amorphous Si₃N₄ (F: 4.3 nm⁻², NH: 4.3 nm⁻²), F atom (bonded to Si of the surface) of reacted WF6 (split into F5W (on N) and F (on Si)), coverage 0.86 per nm² by r2SCAN on r2SCAN+rVV10 geometries (remark: one small patch, and a learned potential made the glass; the surface is metastable, as it has a lower form; other products may be lower) -> Bader atomic charge q(F) in the electronic ground state -0.86 e, final-state Bader charge of F, including the core-hole charge -0.04 e, Bader electrons gained by the adsorbate upon core-hole creation (overestimates the charge transfer) 0.07
clean monoclinic HfO₂(001) surface, F atom (bonded to Hf of the surface) of reacted F2 (split into 2 × F (on Hf)), coverage 0.95 per nm² by r2SCAN on r2SCAN+rVV10 geometries (remark: the surface is metastable, as it has a lower form; other products may be lower) -> Bader atomic charge q(F) in the electronic ground state -0.72 e, final-state Bader charge of F, including the core-hole charge 0.03 e, Bader electrons gained by the adsorbate upon core-hole creation (overestimates the charge transfer) 0.25